Pd2Te3 (R-3m), (11-20) surface, 4.0 Å film by r2SCAN meta-GGA → surface energy 0.38 J/m²